compound	space group	method	formation energy [eV per atom]
tetragonal Al2Ni2VTa	P-4m2, #115	MACE-MPA-0 (machine-learned potential)	-0.16